First-principles data

NaLi3Sr2O4 [Cm] by SevenNet-0 (machine-learned potential) -> Hill shear modulus 39.97 GPa, polycrystalline Young's modulus (Hill) 99.44 GPa, largest normal-mode wavenumber at the simulation cell's Brillouin-zone center 517.3 1/cm, energy of mixing ΔE_mix (reference states: Na2SrO2 and Li2SrO2, both in space group P-3m1) 18.46 meV per atom, Hill-averaged Poisson ratio 0.244, aggregate compressional wave velocity V_P 5.775 km s⁻¹
SrSnSeO6 [P312] by PBEsol -> lowest optical phonon frequency at Γ (imaginary shown as negative) 122.0 1/cm, mean high-frequency relative permittivity 3.631, directionally averaged long-wavelength refractive index 1.905, optical anisotropy Δn (n_e − n_o) -0.198